vanadium palladium nickel germanide (VPd₃Ni₂Ge₃) [#38] by DFT (PBEsol) => magnetic moment 0.2 μB/atom
Ti2WVO8 [Cm] by r2SCAN meta-GGA => magnetic moment 0.2 μB/atom
vanadium tantalum oxide (VTaO₄) [#65], (100)-oriented surface, t_film = 6.6 Å by DFT-LDA => magnetic moment 0.3 μB/atom
manganese germanide (Mn₃Ge) [#221] by DFT (PBEsol) => magnetic moment 1.2 μB/atom; vs experimental value: Mn3Ge (D0_22, I4/mmm): saturation moment per atom = 0.23 μB (298 K, composition Mn3.4Ge)
Fe-Pt-Ni compound FePtNi₆ [#225] by DFT (PBE) => magnetic moment 0.9 μB/atom
α-Sr2CrO4 [I4/mmm], (001) surface, 18.8 Å film by DFT (PBEsol) => magnetic moment 0.3 μB/atom
sodium thulium oxide (NaTmO₂) [#141], (001)-oriented surface, t_film = 7.7 Å by DFT (PBE) => magnetic moment 0.5 μB/atom
hafnium vanadium oxide (HfVO₄) [#7], (010)-oriented surface, t_film = 4.9 Å by PW91 => magnetic moment 0.2 μB/atom
L10 FeNi (110) surface [#123], t_film = 3.6 Å by DFT (PBEsol) => magnetic moment 1.8 μB/atom
manganese platinum arsenide (MnPtAs) [#216], (110)-oriented surface, t_film = 10.5 Å by DFT (PBE) => magnetic moment 1.3 μB/atom
nickel, (111) film, ca. 12 Å thick by DFT (PBE) => magnetic moment 0.7 μB/atom
C1b PtMnSb (110) surface, t_film = 11.0 Å by BLYP => magnetic moment 1.3 μB/atom
tolbachite (CuCl2) [C2/m], sheet, 3 layers by PBE+D4 => magnetic moment 0.3 μB/atom
VNbTiWO₈ [#6] by DFT (PBEsol) => magnetic moment 0.2 μB/atom
NiPO₃ [#12] by PBE+U (remark: not the ground state) => magnetic moment 0.4 μB/atom
Cu₂SiO₄ [#141] by r2SCAN meta-GGA => magnetic moment 0.3 μB/atom
V-Fe-Co compound VFe₂Co [#123] by PW91 (remark: doubtful) => magnetic moment 1.1 μB/atom
titanium chromium antimonide (TiCrSb₂) [#164] by PW91 => magnetic moment 0.5 μB/atom
MnReSb8 [P1] by RPBE => magnetic moment 0.3 μB/atom
titanium vanadium molybdenum sulfide (TiVMo₂S₈) [#2] by vdW-DF => magnetic moment 0.1 μB/atom
tetragonal iron hemiboride (101) surface [#140], t_film = 6.4 Å by DFT (PBEsol) => magnetic moment 1.4 μB/atom
CoF2 [P42/mnm], (100) surface, 4.6 Å film by PBE+U => magnetic moment 1.0 μB/atom
W-Mn compound W₃Mn [#166], (0001)-oriented surface, t_film = 3.6 Å by DFT-LDA => magnetic moment 0.1 μB/atom
rhombohedral chromium(III) bromide by vdW-DF2 => magnetic moment 0.8 μB/atom; vs experimental value: saturation moment per atom = 0.75 μB (extrapolated to 0 K)
orthorhombic perovskite calcium ruthenium trioxide by r2SCAN meta-GGA => magnetic moment 0.4 μB/atom
manganese iridium silicide (MnIr₃Si₄) [#146] by DFT (PBEsol) => magnetic moment 0.2 μB/atom
spinel ZnFe2O4 [Fd-3m] by rSCAN (remark: not the ground state) => magnetic moment 1.4 μB/atom
cesium manganese phosphide (CsMn₂P₂) [#139] by DFT-LDA => magnetic moment 0.7 μB/atom
murashkoite (iron(III) phosphide) by r2SCAN meta-GGA (remark: not the ground state) => magnetic moment 0.2 μB/atom
TiBrCl [#129] by HSEsol => magnetic moment 0.7 μB/atom
Ti2Fe3Ga [P63/mmc] by DFT-LDA => magnetic moment 0.5 μB/atom
MnPSe3 [C2/m] by DFT-LDA => magnetic moment 0.9 μB/atom